At the HSE06, on the structure from r2SCAN+rVV10, of the electrons alone, at long wavelengths level, Sn8Si4TeSe5S10 (space group P1) shows a HSE06 birefringence of 0.127 and a refractive index from the HSE06 hybrid functional of 2.801.
According to HSE06, on the structure from r2SCAN, of the electrons alone, at long wavelengths, AlSnF5 (space group P21) has a HSE06 birefringence of 0.053 and a refractive index from the HSE06 hybrid functional of 1.583.
According to HSE06, on the structure from r2SCAN, of the electrons alone, at long wavelengths, CaO2 (space group Immm) has a HSE06 birefringence of 0.193 and a refractive index from the HSE06 hybrid functional of 1.705. In the lab, CaO2 (tetragonal, I4/mmm) shows a refractive index of 1.895 (at 589 nm).
At the HSE06, on the structure from r2SCAN+rVV10, of the electrons alone, at long wavelengths level, HgAsP (space group R3m) shows a HSE06 birefringence of 0.627 and a refractive index from the HSE06 hybrid functional of 3.642.